[DD-PBE0 on HSE06 geometries] β-Ga2O3, Cl–Li complex (Cl_O–Li_Ga), charge 0, spin 1/2, on the Ga site with 4 O at a mean 1.84 Å and the O site with 3 Ga at a mean 1.91 Å, about C1 symmetry, nucleus: Li with 3 O at 1.78 to 1.88 Å and 1 Cl at 2.27 Å, part of the defect, 1.88 Å from the atom with the most spin (remark: the sign means little, as η is near 1): ⁷Li quadrupolar coupling constant CQ = -0.31 MHz
[r²SCAN+rVV10] single H atom on free-standing 1H-MoS2 (monolayer), two S vacancies, one per face, at the shortest possible distance, activated complex for permeation: distance to the membrane center plane = 0.01 Å, Bader charge on H = -0.64 e, local magnetic moment of H (PAW sphere) = 0.00 Bohr magnetons, shortest distance between the guest H and the Mo atoms of the sheet = 1.79 Å, maximum displacement magnitude u_max among sheet atoms = 0.20 Å, substrate deformation energy = 0.47 eV
[harmonic transition-state theory on optB88-vdW//rev-vdW-DF2] Rh(cyclo-C(CHCH3)CHCHCHCH)* → Rh* + cyclo-C(CHCH3)CHCHCHCH* on Rh(100) (remark: the same calculation in rev-vdW-DF2 missed its lab check on barriers; an adsorbate's ring lies on the surface, and has nearly left its metal; DFT didn't follow the whole path): log10(kf/s⁻¹) at 200 °C = 6.6, log10(kf/s⁻¹) at 300 °C = 7.6, log10(kf/s⁻¹) at 400 °C = 8.4
[DFT-r2SCAN] amorphous indium gallium oxide with an atomic In:Ga ratio of 1:5, O atom (bonded to 1 In and 3 Ga; 2.92 Å from the defect) at an O vacancy holding one H (charge +1; as H on metal; the missing O was bonded to 3 Ga; nearest metals Ga at 2.0 Å, Ga at 2.1 Å, Ga at 2.2 Å, In at 3.5 Å and In at 3.7 Å) (remark: not checked against measurements; a learned potential made the glass; without the cell's charged background, about 0.2 eV higher per unit of positive charge; with the core hole its sign may differ): initial-state O 1s binding energy relative to the average for oxygen in the defect-free film = 0.53 eV, initial-state oxygen 1s core-electron binding energy minus that of the same atom without the defect = 0.00 eV